Q: What does PBEsol give for tetragonal CaCuN (No. 131) (remark: without LO-TO splitting)?
A: The top optical phonon is 746 cm-1.

Task: estimate the r2SCAN result for orthorhombic Ca6PtAg (No. 38) (+1.5% uniaxial strain parallel to [010]) (remark: without LO-TO splitting).
Answer: top optical phonon 197 cm-1

Q: What does r2SCAN give for trigonal Cd2ZnSe3 (No. 156) (remark: without LO-TO splitting)?
A: The top optical phonon is 219 cm-1.

Q: What does r2SCAN give for orthorhombic AgAlTe2 (No. 31) ((100)-plane biaxial strain: -0.8%) (remark: without LO-TO splitting)?
A: The top optical phonon is 362 cm-1.

Q: What does r2SCAN give for tetragonal HfPd6Cd (No. 123) (remark: without LO-TO splitting)?
A: The top optical phonon is 195 cm-1.

Task: estimate the PBEsol result for tetragonal TbRu2B2 (No. 139) (-1.5% [110] uniaxial strain, lateral dimensions fixed) (remark: without LO-TO splitting).
Answer: top optical phonon 563 cm-1

Q: What does PBEsol give for SrCa3Li2 (P4mm) (remark: without LO-TO splitting)?
A: The top optical phonon is 255 cm-1.

Q: What does WC give for cubic LaInF6 (No. 225) (remark: without LO-TO splitting)?
A: The top optical phonon is 578 cm-1.

Task: estimate the PBEsol result for AgGaSTe (I212121) (remark: without LO-TO splitting).
Answer: top optical phonon 312 cm-1

Task: estimate the SOGGA result for hexagonal LaIrZn (No. 187) (remark: without LO-TO splitting).
Answer: top optical phonon 227 cm-1

Measurements on unstrained GeO2 (rutile, P42/mnm) find a highest zone-centre phonon of 870 cm⁻¹ (single crystal, B2g, Raman).
Task: estimate the r2SCAN result for argutite (GeO2) ((110)-plane biaxial strain: -2.25%) (remark: without LO-TO splitting).
Answer: top optical phonon 911 cm-1

Measurements on Si (diamond, Fd-3m) find a highest zone-centre phonon of 521 cm⁻¹ (Raman scattering).
Task: estimate the PBEsol result for Si (C2/m) (remark: without LO-TO splitting).
Answer: top optical phonon 532 cm-1